Computed values

the gas-phase reaction Li(MeCp) → Li + MeCp was studied in a collision-limit estimate on ωB97M-V//PBE0-D3(BJ) (remark: not checked against measurements), where its common logarithm of an upper bound on the high-pressure-limit rate constant in s⁻¹ at 200 °C equals -20.9, its common logarithm of an upper bound on the high-pressure-limit rate constant in s⁻¹ at 300 °C equals -14.3 and its common logarithm of an upper bound on the high-pressure-limit rate constant in s⁻¹ at 400 °C equals -9.6. Interstitial B in 4H-SiC [P63mc] (net spin 1 μB at charge +2 and 0 μB at charge +1) was studied in DD-r2SCAN + one-dimensional multiphonon theory with HSE06 coupling (remark: other routes probably dominate; such values missed their lab check badly, and real capture can be far faster), where its σ_p (direct multiphonon, 300 K, q = +1) equals 5.1e-23 cm². the reaction Mo(CH3NCH2)(N(CH3)2)* → Mo(N(CH3)2)* + CH3NCH2* on Si-terminated tetragonal MoSi2(112) was studied in rev-vdW-DF2, where its Mo-N separation at the saddle point for the dissociating bond equals 2.71 angstrom, its transition-state imaginary-mode wavenumber with immobile slab atoms, sign dropped equals 105 cm^-1, its net charge on the adsorbate at the saddle point (Bader partitioning) equals -0.21 e and its zero-point energy contribution to the forward activation barrier equals -0.06 eV. the ionizing electron–Ga(NCO)2 collision producing Ga(NCO) + NCO⁺ + 2e in the gas phase was studied in CCSD(T)//ωB97X-D3(BJ) (remark: not checked against measurements), where its minimum energy thermochemically required for the reaction at 0 K equals 13.72 eV. the gas-phase ion-pair formation e⁻ + SiCl3(NEtMe) → SiCl3⁻ + NEtMe⁺ (rearranged) + e⁻ was studied in PBE0-D3(BJ)//ωB97X-D3(BJ) (remark: not checked against measurements), where its minimum energy thermochemically required for the reaction at 0 K equals 6.41 eV. a regular Si-Si bond with added 2 F near the interface of SiO2 on Si(001) (model 2) (depth in Si = 1.9 Å, relative to interface 1) was studied in r²SCAN (remark: one site in one model; one charge is only metastable; the same calculation in HSE06 missed its lab check), where its E_t − E_v (+2/0), Si equals -1.22 eV. wurtzite AlN doped with 33.3% Y on the cation sites (film orientation (0001), +2% biaxial strain, single quasi-random Al32Y16N48 supercell, mono-domain) was studied in GGA-PBEsol (remark: not checked against measurements), where its elastic modulus C11 equals 232 GPa, its elastic modulus C12 equals 119 GPa, its elastic modulus C13 equals 113 GPa, its elastic modulus C33 equals 189 GPa and its elastic modulus C44 equals 85 GPa. An In atom (bonded to 5 O; 3.70 Å from the defect) at an O vacancy holding one H (charge -1; as H on metal; the missing O was bonded to 1 In and 3 Zn; nearest metals Zn at 1.5 Å, Zn at 2.0 Å, Zn at 2.1 Å, In at 2.1 Å and In at 3.5 Å) in amorphous In-Zn oxide (In:Zn = 1:3) was studied in r²SCAN (remark: such values missed their lab check, which had only other elements; a learned potential made the glass; it may ionize in a larger cell; metals trap two of the electrons, and in HSE06 such forms are almost never as stable as charge +1), where its C_Q(¹¹⁵In) equals -162 MHz and its electric-field-gradient (EFG) asymmetry η equals 0.88. Within ωB97M(2)//PBE0-D3(BJ), the gas-phase reaction Pt(iPr-fmd)2 → Pt(iPr-fmd) + iPr-fmd (iPr-fmd: N,N'-diisopropylformamidinato) (remark: not checked against measurements) is found to have an enthalpy of bond dissociation at 298 K of 472.0 kJ mol⁻¹. Within ωB97M-V//ωB97X-D3(BJ), loss of Cl⁺ from gas-phase WClBr2⁺ leaving neutral WBr2 (remark: not checked against measurements; a ground state's spin is unsure) is found to have a fragmentation energy at 0 K of 9.27 eV. Pt on Cu's site at the extrinsic stacking fault on (111) in Cu [Fm-3m] was studied in r²SCAN, where its platinum Bader net charge at the nearest site to the fault plane equals -0.74 e, its d_NN(Pt), site closest to fault plane equals 2.569 angstrom, its Bader charge of Pt far from the fault equals -0.74 e, its d_NN(Pt) far from the fault equals 2.569 angstrom and its defect relaxation volume away from the fault, in the bulk-like region equals 4.8 Å^3. indium gallium zinc oxide [R3m] (assuming an ordered atomic arrangement) was studied in r²SCAN, where its highest phonon frequency ν_max equals 20.3 THz, its orientation-averaged slow shear wave velocity equals 3.05 km/s, its orientation-averaged fast shear wave velocity equals 3.38 km/s and its longitudinal speed of sound v_L averaged over all directions equals 6.44 km/s. Within HSE, Ti_Al in zinc-blende aluminum arsenide [F-43m] (charge state +1) is found to have a Ti-As bond length (4 nearest As atoms) of 2.47 angstrom and a k_stretch(Ti–As) for the 4 nearest As atoms of 7.3 eV/Å². a pair of neutral P and Br atoms in vacuum (lowest state found, E(AB) − E(A) − E(B)) was studied in scalar-relativistic LDA (remark: not checked against measurements), where its potential energy of interaction with the atoms 0.2 Å apart equals 9853.7 eV, its potential energy of interaction with the atoms 0.25 Å apart equals 6096.0 eV, its potential energy of interaction with the atoms 0.3 Å apart equals 3951.8 eV, its potential energy of interaction with the atoms 0.35 Å apart equals 2690.6 eV, its potential energy of interaction with the atoms 0.4 Å apart equals 1917.3 eV and its potential energy of interaction with the atoms 0.45 Å apart equals 1416.7 eV. the dissociation step *CHNH → *CH + *NH on the (100) facet of TiN terminated by both N and Ti was studied in optB88-vdW//rev-vdW-DF2 (remark: the same calculation in rev-vdW-DF2 missed its lab check), where its forward activation barrier from the adsorbed reactant equals 1.75 eV. The reaction Hf(NMe2)4 → Hf(NMe2)3* + NMe2* (dissociative adsorption) on bare AlN(10-10) facet (cell cross-section 0.93 nm² parallel to the surface) was studied in r2SCAN+rVV10 (remark: crowded by its periodic images; the saddle covers only a later part of the step), where its TS distance between the Hf and N atoms that become bonded equals 2.21 angstrom, its TS distance between the N and Al atoms that become bonded equals 1.92 angstrom, its TS bond length of the Hf–N bond that is cleaved equals 3.67 angstrom and its lower bound on ν‡ (imaginary mode, absolute value) equals 131 cm^-1.